Calculated properties

Compound, Space group, System, Theory, Remark, Result
rhombohedral ordered AlAs0.2Sb0.8, R3m, "-2.4% equibiaxial strain in (0001), other strain components zero", DFT (PBEsol), -, theoretical smallest direct gap 0.510 eV
monoclinic Al2CrN3, C2/m, cell parameters taken from Sc2CrN3, HSE06 hybrid DFT, -, largest spin moment on one atom 2.810 μB
orthorhombic ScBiO4, Cmmm, -, r2SCAN meta-GGA, -, theoretical band gap 0.74 eV
cubic Sr2YAuO6, Fm-3m, -, HSE06 hybrid DFT, doubtful, mean electron mass 0.45 electron masses
cubic WPdNi4, F-43m, -, r2SCAN meta-GGA, -, lattice constant a 6.560 Å; density 12.36 g/cm³; mean distance to the nearest neighbour 2.450 Å
trigonal In2AlN2As, P3m1, cell parameters taken from In2AlN2P, DFT (PBEsol), without LO-TO splitting, top optical phonon 727 cm⁻¹
rhombohedral Hg4ZnSSe4, R3m, cell parameters taken from Cd4ZnSSe4, r2SCAN meta-GGA, -, mean distance to the nearest neighbour 2.554 Å; mean distance from the Hg site to its 4 nearest neighbours 2.620 Å
orthorhombic ordered Ta0.5Nb0.5N, Amm2, -, r2SCAN meta-GGA, -, density 11.79 g/cm³; mean distance to the nearest neighbour 2.198 Å; lattice constant a 5.602 Å; lattice constant b 8.878 Å; lattice constant c 5.128 Å; mean distance from Nb to its 6 nearest neighbours 2.220 Å
wurtzite zinc monoxide, P63mc, -, PET-OMAD-S (machine-learned potential), -, lowest optical phonon at the zone centre (negative if imaginary) 86.95 cm⁻¹
wurtzite InAs, P63mc, "+2% uniaxial strain along [11-20], other dimensions held", PET-MAD-S 1.6 (machine-learned potential), -, lowest optical phonon at the zone centre (negative if imaginary) 46.35 cm⁻¹
orthorhombic MgZnTh2N4, Pmm2, -, DFT (PBEsol), -, hole mass (harmonic mean over directions) 1.342 m_e; shear modulus (Hill average) 51.51 GPa; Young's modulus (Hill average) 133.6 GPa; highest zone-centre vibration of the computed cell 580.5 cm⁻¹; energy of mixing from MgThN2 and ZnThN2 in the Pmmn structure -8.238 meV/atom; Poisson's ratio (Hill average) 0.297
orthorhombic CdZn3Se3Te, Pmm2, -, HISS+SOC, without LO-TO splitting, top optical phonon 229 cm⁻¹
monoclinic Sn2CdO2Cl2, C2/m, -, DFT-LDA, -, energy of formation -1.40 eV per atom
tetragonal ZrHfGe2Sb2, P4mm, cell parameters taken from ZrNbGe2Sb2, HISS, -, theoretical band gap 0.00 eV
tetragonal RbNaCa2P2, P4mm, -, HSE06 hybrid DFT, -, theoretical band gap 1.76 eV
rhombohedral Na3VH6, R-3, -, HSE06 hybrid DFT, "doubtful: the run may have ended in a false, metastable or unconverged electronic or spin state", lowest optical phonon at the zone centre (negative if imaginary) -1388 cm⁻¹